First-principles data

revTPSS run on SrPbHf2O6 in No. 25 finished: calculated minimum direct energy gap = 3.728 eV
GGA-PBE run on LiV2O4 in P21/m, -4.5% uniaxial strain along [001] finished: distance from oxygen to the furthest atom in its first coordination sphere = 2.110 Å
GGA-PBE run on SnGeSi2O8 in No. 5, under biaxial strain of +1.2% in the (100) plane (remark: doubtful) finished: reciprocal of the direction-averaged inverse hole effective mass = 3.617 m_e
HSE03 run on GeSSe, isolated sheet (remark: doubtful: the step to a band edge, which was taken from another method's bands, may not hold here) finished: EA = 5.71 eV
DFT-LDA run on VW4Si10 in I4/mmm, at 8 GPa finished: calculated bandgap energy = 0.00 eV
HSE run on SnSi3C4 in No. 25 (remark: doubtful: the step to a band edge, which was taken from another method's bands, may not hold here) finished: calculated bandgap energy = 0.27 eV
GGA-PBE run on SiGe in P1, at 5 GPa finished: a = 5.660 Å, unit-cell edge length b = 5.827 Å, c = 5.827 Å, crystallographic density Dx = 4.489 g/cm³, average distance from each atom to its closest neighbor = 2.374 Å, shortest bond length from Ge to its first coordination sphere = 2.402 Å
AM05 run on PbCuHfO4 in No. 107 finished: mean atomic volume = 13.0 Å^3/atom